interstitial Si near the interface of HfO2/SiO2 on Si(001), 2.5 Å into the amorphous HfO2 from interface 2, the first interface of SiO2 with HfO2, bonded to 1 Hf + 3 O at charge +2, bonded to 1 Hf + 3 O at charge 0
functional: HSE06
remark: one site in one model; this method missed its lab check
one third of the trace of the 177Hf hyperfine tensor A, atom with the most spin, charge state +1: 305.4 MHz